Computed values

cubic indium oxide, interstitial N, charge +1, spin 1, about C1 symmetry, nucleus: In with 6 O at 2.09 to 2.36 Å and 1 N at 2.33 Å, 2.33 Å from the atom with the most spin by r2SCAN on HSE06 geometries → NQCC of ¹¹⁵In 132 MHz, integrated spin magnetization in the atom's Voronoi volume 0.010 electrons